Simulation summary

ordered W₀.₇₅Mo₀.₂₅STe [Pm] was studied in r2SCAN+D3(BJ), where its a-axis length equals 6.105 angstrom, its b equals 3.292 angstrom, its lattice parameter c equals 13.40 angstrom, its mass per unit volume equals 7.929 g/cm3, its average nearest-neighbor distance ⟨dNN⟩ equals 2.523 angstrom and its β (conventional cell) equals 90.04 °.
Within DFT-r2SCAN, ordered Hf₀.₂₅Zr₀.₅Ti₀.₂₅O₂ [Cm] ((010) biaxial strain, ε = +0.75%) is found to have an a-axis length of 11.20 angstrom, a b of 3.934 angstrom, a lattice parameter c of 7.945 angstrom, a mass per unit volume of 5.447 g/cm3, an average nearest-neighbor distance ⟨dNN⟩ of 2.013 angstrom and a shortest Ti–neighbor distance in the first coordination shell of 1.937 angstrom.
Pt2AgCu [Fm-3m] was studied in DFT-PBEsol, where its a-axis length equals 6.155 angstrom, its mass per unit volume equals 16.00 g/cm3 and its average nearest-neighbor distance ⟨dNN⟩ equals 2.665 angstrom.
Experiment gives unstrained Mo3P (tetragonal, I-42m) a density of 9.07 g/cm³. Experiment gives unstrained Mo3P (α-V3S type, I-42m) a = 9.794, c = 4.827 Å. Mo₃P [I4̄2m] ((001) biaxial strain, ε = -3.6%) was studied in DFT-r2SCAN, where its a-axis length equals 9.452 angstrom, its lattice parameter c equals 5.003 angstrom, its mass per unit volume equals 9.476 g/cm3, its average nearest-neighbor distance ⟨dNN⟩ equals 2.411 angstrom, its shortest P–neighbor distance in the first coordination shell equals 2.383 angstrom and its longest P bond length in the first coordination shell equals 2.572 angstrom.
W₂CrN₃ [P6̄m2] (pressurized to 4 GPa) was studied in DFT (LDA), where its a-axis length equals 2.793 angstrom, its lattice parameter c equals 8.185 angstrom, its mass per unit volume equals 13.86 g/cm3, its average nearest-neighbor distance ⟨dNN⟩ equals 2.096 angstrom and its average distance from the W site to its 6 nearest neighbors equals 2.140 angstrom.
When unstrained Ti8C5 (trigonal ordered, R-3m) is measured, a = 6.115, c = 14.9 Å. Within DFT-PBE, Ti₈C₅ [R3̄m] ((0001) biaxial strain, ε = -1.5%) is found to have an a-axis length of 6.042 angstrom, a lattice parameter c of 14.99 angstrom, a mass per unit volume of 4.655 g/cm3, an average nearest-neighbor distance ⟨dNN⟩ of 2.103 angstrom, a shortest Ti–neighbor distance in the first coordination shell of 2.094 angstrom and a longest Ti bond length in the first coordination shell of 2.149 angstrom.
Experiment gives Ti2AlC0.5N0.5 (alloy, hexagonal, P63/mmc) a density of 4.2 g/cm³ (polycrystal, experimental density). Ti4Al2CN [P-3m1] was studied in DFT-PBEsol, where its a-axis length equals 3.005 angstrom, its lattice parameter c equals 13.56 angstrom, its mass per unit volume equals 4.251 g/cm3 and its average nearest-neighbor distance ⟨dNN⟩ equals 2.264 angstrom.
Within DFT-PBEsol, ordered ScGa₀.₅Al₀.₅O₃ [R3] (pressurized to 10 GPa) is found to have an a-axis length of 5.065 angstrom, a lattice parameter c of 13.11 angstrom, a mass per unit volume of 4.835 g/cm3, an average nearest-neighbor distance ⟨dNN⟩ of 1.910 angstrom, a shortest Al–neighbor distance in the first coordination shell of 1.853 angstrom and a longest Al bond length in the first coordination shell of 1.937 angstrom.